According to a photovoltaic cell's simulation (drift-diffusion, with HSE06's gap and AMSET on r2SCAN's bands), LiInTe2 in P-4m2 has a PCE under a 520 nm laser of 36.2 %, a fill factor under 520 nm laser illumination of 84 %, a short-circuit current density J_sc normalized to laser irradiance at 520 nm of 399 mA/W and a V_oc under 520 nm laser irradiation of 1.08 V.